* F2 Np2 O5 Rb3 (space group I4/mmm): hybrid DFT (HSE06) calculated minimum direct energy gap 2.67 eV